Computed values

Task: estimate the DFT-PBEsol result for HfMoN2 in Pnnm (-1% uniaxial deformation along [010]).
Answer: first-shell N bond distance (max.) 2.222 Å and mean lateral strain ε_lat 0.290 %

Q: What does DFT-r2SCAN give for Zr2TaNb2N5 in Imm2 (+3% uniaxial deformation along [100])?
A: The first-shell N bond distance (max.) is 2.314 Å and the mean lateral strain ε_lat is -0.958 %.

Task: estimate the DFT-PBEsol result for Hf2Zr3TiN6 in Cm (under biaxial strain of +0.5% in the (001) plane).
Answer: first-shell N bond distance (max.) 2.314 Å and strain component in the direction normal to (001) -0.307 %

Q: What does DFT-r2SCAN give for Ti2CN in Pmmn (+0.8% uniaxial deformation along [010])?
A: The first-shell N bond distance (max.) is 2.160 Å and the mean lateral strain ε_lat is -0.146 %.